Calculated properties

[PBE] MnP-type PtSi, (001) face, 11.9 Å thick film (remark: doubtful: it includes the strain energy of another functional's geometry): surface energy per unit area = 1.57 J/m2